At the r²SCAN on r²SCAN+rVV10 geometries level, a C atom (bonded to H, O and 2 C; one of 4 alike) of intact adsorbed Hf(OiPr)4 on non-crystalline SiO2 carrying 4.1 OH per nm² of surface (coverage 0.34 per nm²) (remark: one small patch, and a learned potential made the glass; the surface is metastable, as it has a lower form; at best metastable, as a reacted form is lower) shows an initial-state Bader charge of C (no core hole) of 0.55 e, a Bader atomic charge q(C) in the core-hole final state, hole charge counted of -0.55 e, a change in adsorbate Bader electron population from the ground state to the core-hole state (overestimates electron transfer) of 0.06 and a spread of the C 1s initial-state shifts across like atoms (highest minus lowest) of 0.34 eV. According to r²SCAN+rVV10, a surface Ta atom (bonded to 10 Ta, and to O of the adsorbate; 0.1 Å above the adsorbate-free surface's top heavy atom) beside reacted AlMe2(OiPr) (split into C5H12AlO (on Ta) and H (on Ta)) on adsorbate-free Ta(110) (coverage 0.81 per nm²) (remark: other products may be lower) has a min. Ta-Ta bond distance of 2.79 angstrom, a longest Ta-Ta bond distance of 3.40 angstrom and a surface–adsorbate Ta–O bond length of 2.24 angstrom. At the PBEsol on r²SCAN+rVV10 geometries level, a shorted capacitor of tetragonal (P42/nmc) Hf0.5Zr0.5O2 (100) between RuAl(110) electrodes (8 cation planes thick, ordered alloy, clamped to the polar phase's lattice, pseudocubic indices, fourfold axis in the plane along the polar phase's long axis, CsCl-type RuAl strained to fit the film, abrupt single-domain model) (remark: not checked against measurements) shows a total energy referenced to the corresponding polar-phase capacitor of 56 meV per formula unit and an areal interface-plus-field energy relative to the polar capacitor of -0.04 J/m2. According to LDA, charge-compensated Mg-doped tetragonal Hf0.5Zr0.5O2 (P42/nmc) with Mg on 6.25% of cation sites and vacancies on 3.12% of O sites (clamped to the polar phase's (111) plane at 0% biaxial strain, in its own lowest orientation, one quasi-random Hf15Zr15Mg2O62 cell) (remark: the same calculation in r2SCAN+rVV10 missed its lab check; the tetragonal cell is distorted, and is tetragonal only on average) has a relative energy with respect to the ferroelectric Pca2_1 film of -10.2 meV per formula unit. According to transition-state theory on r²SCAN+rVV10, the etch step (*Ge)GeH(OH)2 + HF(g) + H2O(g) → *GeH + GeHF(OH)2(g) + H2O(g) (HF breaking the last Ge-Ge back bond, with H2O as the proton's relay) on H-terminated Ge(111) (one H per surface Ge atom) (1.25 nm² cell) (remark: this method missed its lab check on barriers) has a base-10 logarithm of the first-order rate constant in s⁻¹ for reaction of the adsorbed reactant at 25 °C of -15.6, a base-10 logarithm of the first-order rate constant in s⁻¹ for reaction of the adsorbed reactant at 250 °C of -3.4 and a base-10 logarithm of the first-order rate constant in s⁻¹ for reaction of the adsorbed reactant at 600 °C of 3.2. At the B3LYP-D4/C-PCM level, the second transition state in the aqueous oxidation of the Ga-P bond of Ga(OH)2(H2O)-PH2 (a cluster model of GaP) by H2O2 (4 further explicit waters, etchant at 1 mol/L, multistep oxidation; at this point: 2 H transfers) shows a r(Ga–P_leaving) of 2.364 angstrom and an imaginary frequency magnitude of 1102 1/cm. At the transition-state theory on rev-vdW-DF2//r²SCAN+rVV10 level, the reaction PH2* → PH* + H* (decomposition of an adsorbed fragment; the group's H moves to a surface Si atom that is three or more bonds from its site, and its P atom bonds to a surface Si atom that is bonded to its site) at two neighbouring rebonded atoms at a step's foot (Si-PH2 and Si-H) on stepped Si(001)-(2×1) (rebonded SB steps, otherwise clean) (4.73 nm² cell) (remark: r2SCAN+rVV10 missed its lab check on barriers; a bare dimer is flat rather than buckled in some state; a spin crossing wasn't calculated; its electronic state is in doubt; the steps were kept buckled, though a level form with spins is lower in some methods) shows a base-10 logarithm of the barrier-crossing rate constant in s⁻¹ at 400 °C of 5.2, a base-10 logarithm of the barrier-crossing rate constant in s⁻¹ at 600 °C of 7.0, a base-10 logarithm of the barrier-crossing rate constant in s⁻¹ at 800 °C of 8.1 and a base-10 logarithm of the barrier-crossing rate constant in s⁻¹ at 1000 °C of 8.8. According to RPBE//rev-vdW-DF2, the reaction HCOOH* → HCOO* + H* on Ir(211) precovered with 1.6 (MeCp) per nm² (1.82 nm² cell) (remark: not checked against measurements) has a reaction energy at infinite separation of the adsorbed species of -1.19 eV. At the HSE06 (partly with r²SCAN force constants) + T-matrix level, cerium on the aluminum site (Ce_{Al}) in wurtzite aluminium nitride in P63mc (neutral, 1 unpaired electron) (remark: not checked against measurements; leaves out scattering by the defect's spin or reorientation) shows a frequency of the lowest phonon-scattering resonance, sharp or broad, determined from scattering phase shifts of 2.9 THz. According to RPBE, Y grain-boundary diffusion in the Σ = 11 (113)[1-10] symmetric tilt GB of FCC Rh (remark: the same calculation in r2SCAN missed its lab check) has a Q = E_f + Em along [1-10] (E_f = 0 if no defect must form) of 2.43 eV, a Q = E_f + Em along [33-2] (E_f = 0 if no defect must form) of 2.89 eV, an activation energy difference relative to bulk diffusion, along the easiest direction of -0.47 eV and an activation enthalpy of s·δ·Dgb relative to volume diffusion, lowest-energy direction of -1.14 eV. At the RPBE level, H diffusion along the (11-24)[1-100] symmetric tilt grain boundary in hcp Ru (remark: the same calculation in r2SCAN missed its lab check) shows a Q = E_f + Em along [1-100] (E_f = 0 if no defect must form) of 0.70 eV, a Q = E_f + Em along [22-4-3] (E_f = 0 if no defect must form) of 0.62 eV, an activation energy difference relative to bulk diffusion, along the easiest direction of 0.13 eV and an activation enthalpy of s·δ·Dgb relative to volume diffusion, lowest-energy direction of -0.23 eV. According to r²SCAN+rVV10, the band of the rock of NH2 bonded to Si (5 modes per cell) at the reacting site before the step Mo(CO)6 → Mo(CO)5* + CO on β-Si3N4(0001) with 6.0 NH2 and 6.0 NH per nm² (1.5 nm² cell) (remark: not checked against measurements) has an out-of-plane IR intensity per cell of 11 km/mol. According to r²SCAN on HSE06 geometries, Ni on C's site in C in Fd-3m (charge -1, spin 3/2, about Td symmetry, nucleus: C with 3 C at 1.50 Å and 1 Ni at 1.77 Å, 1.77 Å from the atom with the most spin, mean of 4 alike) (remark: in a test radical the isotropic part was over 25% off the all-electron value) has an isotropic ¹³C hyperfine coupling constant of 16.9 MHz and a dipolar ¹³C hyperfine coupling constant T (A∥ = a_iso + 2T) of 11.2 MHz. According to ωB97M-V/SMD//B3LYP-D4, aqueous-phase Si–N bond breaking by HF in silicon nitride modeled by the SiF3-NHSiH3 cluster (6 further explicit waters, etchant at 1 mol/L, associative path) (remark: this method missed its lab check; ωB97M-V's Si-N barriers are far below those from measured etch rates) has a Δ‡G at 25 °C (greatest increase from the reactants or any preceding local minimum) of 38.4 kJ/mol and a log10 of the pseudo-first-order Eyring rate constant per bond in s⁻¹ at 25 °C and 1 mol/L etchant of 6.1. According to r²SCAN + T-matrix and Boltzmann transport, sulfur on the oxygen site (S_{O}) in alpha-aluminium oxide (charge +4, S relaxed off the site, like an interstitial beside a vacancy, no free-carrier scattering, 1e20 defects/cm³, 300 K, relaxation-time approximation) (remark: this method missed its lab check on dopants that give free carriers; the defect's scattering is probably a little low) has a phonon frequency at 50% cumulative lattice thermal conductivity of 3.6 THz and a Λph at 50% cumulative κph of 49 nm. According to r2SCAN, the carbon–hydrogen complex (C_{As}–H_{i}) in zinc-blende aluminium arsenide (charge 0) (remark: such values missed their lab check; one k-point can split like atoms by about 0.3 eV) has an average initial-state As 3d core-level shift (CLS, binding-energy scale) from pristine bulk for 4 atoms in the shell 3.9 Å from the defect center, lower in value of the shell's 2 environments of -0.06 eV, an arsenic 3d initial-state chemical shift in binding energy, referenced to the perfect lattice and averaged over the 3 atoms in the higher-valued of 2 distinct sets lying 3.9 Å from the centre of the defect of 0.26 eV and a ΔEB(As 3d) relative to the perfect crystal (initial state, mean of 3 atoms 4.2 Å from the defect centre) of -0.13 eV. At the HSE06 level, the yttrium–hydrogen complex (Y_{Hf}–H_{i}) in zircon-type hafnium orthosilicate (charge -1, spin 1/2, about C1 symmetry, nucleus: Hf with 8 O at 2.09 to 2.33 Å, 4.07 Å from the atom with the most spin) (remark: this charge is never the stable one) shows a local spin population from Voronoi analysis of 0.010 electrons, a s contribution to the site's PAW-sphere spin magnetisation of 0.001 electrons, a local p-channel spin population (PAW-sphere projection) of 0.001 electrons and a Nd↑ − Nd↓ in the atom's PAW sphere of 0.010 electrons. According to HSE06 on r²SCAN geometries, an O atom (bonded to 1 In and 2 Ga; 2.55 Å from the defect) at an O vacancy with one H 2.8 Å away (charge -1; as H on metal; the missing O was bonded to 3 Ga; the metals nearest to the vacant site are Ga at 1.5 Å, Ga at 1.7 Å, Ga at 2.2 Å, Ga at 3.2 Å and Ga at 3.3 Å) in amorphous In-Ga mixed oxide with a molar In-to-Ga ratio of 1:5 (remark: such values missed their lab check; a learned potential made the glass; metals trap two of the electrons, and in HSE06 such forms are almost never as stable as charge +1) has an oxygen-17 quadrupolar coupling C_Q of -5.11 MHz. According to PBEsol on rescaled r²SCAN geometries, Br migration by the interstitial mechanism in NiSi in Pnma (at rest Br takes a site of Si and pushes that atom out) (remark: not checked against measurements; the small cell strains the interstitial, raising its energy; the small cell strains the saddle, raising its energy; reaching this path from the most stable site may cost more) has an Em (3D diffusion, without ZPE) of 2.24 eV and a 3D diffusion barrier with r2SCAN zero-point correction of 2.24 eV. At the r2SCAN level, an In atom (bonded to 5 O; 3.36 Å from the defect) at an O vacancy holding two H (charge 0; as two H on metals; the missing O was bonded to 1 In, 1 Ga and 1 Zn; nearest metals Ga at 1.8 Å, Zn at 1.9 Å, In at 2.2 Å, Ga at 3.2 Å and Ga at 3.5 Å) in amorphous In-Ga-Zn oxide (In:Ga:Zn = 3:2:1) (remark: such values missed their lab check, which had only other elements; a learned potential made the glass; the sign means little, as η is near 1) shows a C_Q(¹¹⁵In) of -80 MHz and an electric-field-gradient (EFG) asymmetry η of 0.91. At the DD-PBE0 on r²SCAN geometries level, densified a-SiO2 with one extra La atom (mean over cells' lowest sites) (remark: not checked against measurements; the glass is a bond-switching model; charge or spin leaves the guest in some cells) shows a trap level Et − Ev (+1/0) of 7.66 eV. At the RPBE//r²SCAN+rVV10 level, the ligand transfer Cl* + SiI(CH3)3 → I* + SiCl(CH3)3, which hands I to a top Mg atom (originally bonded to 5 Cl) on (10-14)-oriented MgCl2 surface (1.56 nm² cell) (remark: not checked against measurements) shows an adsorption energy before reaction (negative if bound) of 0.12 eV, a ΔE_rxn (separated reactants → separated products) of 0.13 eV and a reaction energy with products still adsorbed, relative to the separated reactants of 0.86 eV. According to PBE0-D3(BJ)//ωB97X-D3(BJ), the reactant complex (RC) for the ligand-exchange reaction SiH2I2 + Al(CH3)2Cl → SiHClI2 + AlH(CH3)2 in the gas phase (singlet) (remark: not checked against measurements) has a relative enthalpy at 298 K (vs. separated reactants) of -35.5 kJ/mol. At the ωB97M-V/SMD//B3LYP-D4 level, the intermediate in the aqueous cleavage of the Si-O bond of Si(OH)3-OSi(NH2)3 (a cluster model of silicon oxynitride) by HF (3 further explicit waters, etchant at 1 mol/L, associative path; at this point: adduct) shows a Wiberg bond order between the central Si and the leaving O of 0.55, an intrinsic atomic orbital (IAO) charge on the Si center of 1.91 e, a leaving-oxygen IAO charge of -1.03 e and a WBI(Si–F, new bond) of 0.47.